When the (010) Ge₂Hf₂Ni surface [C2/m, no. 12] (7.8 Å film) is calculated with LDA (remark: doubtful: it includes the strain energy of another functional's geometry), the surface formation energy is 2.53 J m-2.
We ran OFR2 on the (010) surface of Ag2PdF4 [P21/c] (13.1 Å film) (remark: doubtful: it includes the strain energy of another functional's geometry) and found that its surface formation energy is 0.47 J m-2.
We ran r2SCAN+D3(BJ) on La₂O₅Sn [Pbam, no. 55] and found that its theoretical energy band gap is 2.91 eV.
We ran N12 on the (001) CrHf₂N₃ surface [Immm, no. 71] (9.2 Å film) and found that its workfunction is 3.32 eV.
When In₃Te₈Tl₅Zr₂ [P1, no. 1] is calculated with PBEsol, the enthalpy of mixing ΔH_mix from the C2/m end members Tl₄ZrTe₄ and In₄ZrTe₄ is 0.604 meV atom⁻¹.
We ran r2SCAN+rVV10+SOC on the (001) AgAu surface [Pmma, no. 51] (20.0 Å film) (remark: doubtful: it includes the strain energy of another functional's geometry) and found that its surface formation energy is 1.26 J m-2.
We ran r2SCAN on S at the O position in NbOZr₃ [Pm3̄m, no. 221] (1 in 8) and found that its cell parameter a is 4.527 angstrom, its mean distance between the dopant and its 6 nearest neighbours is 2.383 angstrom and its atomic volume change ΔΩ/Ω_0 is 2.748 %.
When Te at the Se position (site 1 of 2) in SeS₂ (selenium disulfide) [P1, no. 1] (1 in 12) is calculated with rVV10, the substitution energy is -0.01 eV.
When AuCu₈Pd₅ [Amm2, no. 38] is calculated with r2SCAN, the formation energy is -0.10 eV per atom.
When La₂Se₅Sn [Pbam, no. 55] is calculated with LDA, the density of states within about 0.4 eV of the Fermi energy is 0.183 states/eV per atom.
We ran r2SCAN on CSiTi₃ [Pnma, no. 62] and found that its density of states within about 0.4 eV of the Fermi energy is 0.574 states/eV per atom.
We ran v2-sregTM on a neutral Al vacancy in GaAlS3 [Cmc21] (30-atom cell) (remark: doubtful: the moment doesn't fit the electron count, so bands are partly filled on this k-mesh) and found that its net μ_spin per cell is 2.87 μB and its largest local spin magnetic moment μ_spin is 0.388 μB.